Simulation summary

| compound | space group | case | method | solution energy of Mo on the V site [eV] | enthalpy of solution of Mo substituting for V at the solubility limit [eV] | volume change per Mo atom substituting for V [Å^3] |
|---|---|---|---|---|---|---|
| V$_{2}$B$_{3}$ (vanadium boride) | Cmcm | dilute-limit Mo incorporation | r2SCAN | -0.64 | 0.02 | 3.0 |